Computed values

DFT-HSE06 run on Al5As2Sb3 [Cm] finished: separation of the closest pair of atoms = 2.472 Å